Calculated properties

- BaS3 in Aea2, (100) surface, 10.3 Å film: DFT-PBEsol electron affinity 3.26 eV